Computed values

An O atom (neighbours Ga at 1.85 Å (which has 4 O), Zn at 1.91 Å (3 O), Ga at 1.92 Å (3 O); 3.11 Å from the defect) at an O vacancy with two H 3.0 Å away (charge +1; as H2; the missing O was bonded to 1 Ga and 2 Zn; the metals nearest to the vacant site are Ga at 1.8 Å, Zn at 2.6 Å, Zn at 2.8 Å, In at 3.1 Å and Ga at 3.7 Å) in InGaZnO4 (amorphous, low density, 4.75 g/cm³) was studied in HSE06 on r2SCAN geometries (remark: a learned potential made the glass; the structure isn't a minimum in HSE06; this form is never the stable one in HSE06), where its spin-up minus spin-down s-electron count in the atomic PAW sphere equals 0.011 electrons and its α minus β p-electron population in the atom's PAW sphere equals 0.063 electrons.